Simulation summary

* cubic Rh (Fm-3m), Cu_Rh: PBEsol + defect scattering theory residual resistivity increase per at.% of defects, dilute limit 2.52 μΩ cm per at.%
* polar orthorhombic (Pca21) Hf0.5Zr0.5O2 with Ca on 6.25% of the cation sites and Nb on 12.5% of the cation sites, at zero stress, single quasirandom Hf13Zr13Nb4Ca2O64 supercell without domain walls, tensor axes: 1 long axis, 3 along P (P = 0 in fluorite): PBEsol (remark: not checked against measurements) stiffness matrix element C44 78 GPa, stiffness matrix element C55 80 GPa, stiffness matrix element C66 117 GPa
* alpha-Al2O3 (R-3c), Si on Al's site next to interstitial H, charge 0, atom: O with 3 Al at 1.74 to 1.82 Å and 1 O at 2.27 Å, 1.8 Å from the defect: r²SCAN ΔSCF (remark: such values missed their lab check) EB(O 1s) − EB(O 1s, perfect crystal) -1.78 eV, O 1s BE shift due to initial-state effects, relative to the perfect lattice -1.89 eV, core-hole screening component of the oxygen 1s XPS chemical shift vs. the defect-free crystal 0.11 eV
* c-BN, (v_B + v_N) complex, charge +2, spin 1, about C3v symmetry, nucleus: N with 4 B at 1.56 to 1.58 Å, 2.47 Å from the atom with the most spin, mean of 6 alike: r²SCAN on HSE06 geometries (remark: in a test radical the isotropic part was over 25% off the all-electron value) isotropic part of the nitrogen-14 hyperfine tensor 3.31 MHz, ¹⁴N anisotropic hyperfine constant b (A∥ = a + 2b) 1.24 MHz
* the reaction Ti(N(CH3)2)2Cl* → Ti(N(CH3)2)Cl* + N(CH3)2* on Si-terminated C54-TiSi2(111): harmonic transition-state theory on optB88-vdW//rev-vdW-DF2 (remark: the same calculation in rev-vdW-DF2 missed its lab check on barriers) base-10 logarithm of the forward reaction rate constant in s⁻¹ at 200 °C 12.4, base-10 logarithm of the forward reaction rate constant in s⁻¹ at 300 °C 12.4, base-10 logarithm of the forward reaction rate constant in s⁻¹ at 400 °C 12.5, log10 of the reverse rate coefficient in s⁻¹ per surface site at 300 °C, for unit coverages of the reacting species 10.8
* aqueous oxidation of the Si-Si bond of Si(SiH3)(CH3)(OH)-SiH3 (a cluster model of silicon with carbon) by HO2⁻, with 3 extra water molecules treated explicitly, 1 mol L⁻¹ etchant, oxidation via a multistep mechanism: r²SCAN-D4/SMD//B3LYP-D4 (remark: this method missed its lab check) ΔG‡ at 25 °C (maximum rise in G from the reactants or any prior minimum) 44.0 kJ/mol, base-10 logarithm of the per-bond Eyring rate in s⁻¹ at 25 °C and an etchant concentration of 1 mol L⁻¹ 5.1
* gaseous GaH2I, name: dihydridoiodogallium: CCSD(T)//ωB97X-D3(BJ) (remark: not checked against measurements) adiabatic ionisation energy 9.27 eV, EA_adiab 0.95 eV
* a regular O atom near the interface of amorphous HfO2 on amorphous InGaZn4O7, 4.0 Å into the amorphous InGaZn4O7 from interface 2, total charge +1, reaction: O-H → H on another O, sought towards the channel's middle: r2SCAN (remark: one path at one site in one model; not checked against measurements) forward energy barrier 0.41 eV, barrier height for the reverse reaction 0.17 eV, reaction energy (negative = exothermic) 0.24 eV